Task: estimate the r2SCAN+rVV10 result for BiAuTe$_2$ (R$\bar{3}$m).
Answer: EFG V$_{zz}$ (Au) -39.1 ×10²¹ V/m² and EFG asymmetry parameter η at the Au site 0.00

Task: estimate the r2SCAN with HSE06 band edges result for a manganese dopant on a hafnium site in HfSnO$_4$ (Cmmm) (under the most favorable growth conditions for the defect) (remark: further charges may be stable).
Answer: formation energy for E$_F$ in the middle of the band gap 0.63 eV

Task: estimate the r2SCAN with HSE06 band edges result for monoclinic double perovskite Sr$_2$InNbO$_6$.
Answer: p-type pinning energy E$_{pin}$(p) − E$_{VBM}$ 1.86 eV and E$_C$ − E$_F$ at the n-type dopability limit 1.09 eV

Q: What does r²SCAN give for K2AuH3 (C2/c)?
A: The Au NQCC (absolute value) is 1036 MHz and the highest ν$_{NQR}$(Au) is 544 MHz.

Q: What does r2SCAN+rVV10 shifted to the HSE06 gap give for BiAsN (C2/m) (remark: The value of refractive_index_at_long_wavelengths lies beyond what a crystal can have, so it's doubtful; The value of electronic_permittivity lies beyond what a crystal can have, so it's doubtful)?
A: The photon energy hν at the 10 per micron onset of direct absorption is 0.58 eV.

Task: estimate the r²SCAN result for AgAlGeS$_4$ (I$\bar{4}$).
Answer: u$_{rms}$ of S along c at 298 K 0.120 Å and S RMS displacement ⊥ c at 298 K 0.107 Å

Task: estimate the r2SCAN with HSE06 band edges result for a niobium dopant on a zirconium site in ZrOS (P2$_1$3) (under the most favorable growth conditions for the defect).
Answer: formation energy for E$_F$ in the middle of the band gap 0.74 eV

Task: estimate the r²SCAN result for VIr2Pt (P4/mmm).
Answer: EFG V$_{zz}$ (Ir) 5.11 ×10²¹ V/m² and EFG asymmetry parameter η at the Ir site 0.31